First-principles data

According to r²SCAN, non-crystalline NiMo (atomic ratio Ni:Mo = 55:45) (remark: a learned potential made the glass) has a specific mass of 9.69 g/cc.